Calculated properties

Calculations on an isolated S adatom on Pt(111) with DFT (PBEsol) (remark: the same calculation in r2SCAN+rVV10 missed its lab check on barriers) yield an Ed (hopping, easiest direction) of 0.728 eV.
Calculations on an isolated Cu adatom on Al(111) with RPBE (remark: the same calculation in r2SCAN+rVV10 missed its lab check on barriers) yield an Ed (hopping, easiest direction) of 0.032 eV and an exchange diffusion barrier with a surface atom of 0.456 eV.
With RPBE, we obtain for a single ruthenium adatom on W(110) whose surface layer is a quarter Sn (remark: not checked against measurements; the added element's arrangement is assumed) an Ed (hopping, easiest direction) of 1.369 eV and an exchange diffusion barrier with a surface atom of 1.519 eV.
With rev-vdW-DF2, we obtain for a single Cu adatom on bare wurtzite ZnO(10-10) (remark: the same calculation in r2SCAN+rVV10 missed its lab check on barriers) an Ed (hopping, easiest direction) of 0.272 eV and a surface migration energy by the hopping mechanism, second easiest direction of 0.841 eV.
Calculations on a single Ir adatom on 1.5% biaxially tensile-strained Ru(0001) with RPBE (remark: not checked against measurements) yield an Ed (hopping, easiest direction) of 0.591 eV.
With r2SCAN+rVV10, we obtain for a single ruthenium adatom on the fluorine-terminated (111) surface of silicon (one fluorine atom per top-layer atom) (remark: this method missed its lab check on barriers; the search for paths was incomplete; a saddle lies slightly off the traced path; it lies within the top layers, so is no ordinary adatom; may depend on the cell and k-mesh; assumes that the spin changes freely along the path; an idealized termination) an Ed (hopping, easiest direction) of 1.702 eV.
Calculations on a single Si adatom on bare TiN(100) with RPBE (remark: the same calculation in r2SCAN+rVV10 missed its lab check on barriers) yield an Ed (hopping, easiest direction) of 0.837 eV.
Calculations on a single Cu adatom on fcc Co(100) with RPBE (remark: the same calculation in r2SCAN+rVV10 missed its lab check on barriers) yield an Ed (hopping, easiest direction) of 0.389 eV.
Calculations on a single ruthenium adatom on Cu(100) whose surface layer is a quarter In with r2SCAN+rVV10 (remark: not checked against measurements; the adatom is metastable, as it's lower once it enters or rearranges the surface; it may sink or react before it hops; the added element's arrangement is assumed) yield an Ed (hopping, easiest direction) of 0.653 eV and an exchange diffusion barrier with a surface atom of 0.295 eV.
Calculations on an individual Mo adatom on a one-atom-thick Ru overlayer lattice-matched to its Mo(110) substrate with r2SCAN+rVV10 (remark: not checked against measurements; the added element's arrangement is assumed) yield an Ed (hopping, easiest direction) of 0.650 eV and an exchange diffusion barrier with a surface atom of 0.612 eV.
With HSE06//r2SCAN+rVV10, we obtain for a single Pt adatom on one-layer WSe2 (remark: the same calculation in r2SCAN+rVV10 missed its lab check on barriers) an Ed (hopping, easiest direction) of 0.543 eV.
With RPBE, we obtain for Mo on Ta(110)-supported pseudomorphic bilayer W (one adatom) (remark: not checked against measurements; the added element's arrangement is assumed) an Ed (hopping, easiest direction) of 0.809 eV.